DFT results

Formula & Symmetry & Method & Width of the hyperbolic region [eV] & Absorptive part ε$_{2}$ of the interband dielectric function averaged from 800 to 2500 nm \\
\hline
Mg2AgAl3 & P63/mmc & r2SCAN & 0.00 & 77 \\
NiPdGa & Pnma, orthorhombic & r2SCAN & 0.00 & 39 \\
LaSc2Pd & P4/mmm & r2SCAN & 0.00 & 45 \\
Ba$_{2}$AgZn$_{3}$Ga$_{4}$ & P$\bar{4}$m2, tetragonal & r2SCAN & 0.00 & 29 \\
Ba$_{2}$NiRhBi$_{4}$ & Amm2, orthorhombic & r²SCAN+rVV10 & 0.00 & 30 \\
Sr6Pd5 & Immm & r2SCAN & 0.00 & 34 \\
La2Cu4ZnSn & P-3m1 & r2SCAN & 0.00 & 33 \\
La$_{2}$Ge$_{2}$Te & R$\bar{3}$m, rhombohedral & r²SCAN+rVV10 & 0.00 & 25 \\